PET-OMAD-S+D3(BJ) (machine-learned potential) gives WMoSe3Te (P3m1) (-3.6% biaxial strain in the (0001) plane, other dimensions held) an energy relative to the unstrained cell of 40.81 meV/atom and a mean in-plane stress, positive in tension of -9.861 GPa.